DFT results

Q: What does DFT-HSE06 give for interstitial hydrogen near the interface between amorphous HfO₂ and the underlying amorphous InGa₃Zn₂O₈ (0.9 Å into the amorphous InGa3Zn2O8 from interface 1, bonded to 1 O at charge +1, bonded to 1 O at charge -1) (remark: one site in one model; a metastable level; the glass itself may hold the carrier; includes a wider rearrangement of the stack; the H stays a proton, with its electrons on the stack's own atoms; this method missed its lab check; includes rebonding)?
A: The vertical level above valence band of amorphous InGa3Zn2O8 (charge -1 to 0) is 1.49 eV, the relaxation energy after the vertical transition (charge -1 to 0) is 1.31 eV and the mass-weighted displacement ΔQ between the charge states (0/-1) is 7.0 amu^½ Å.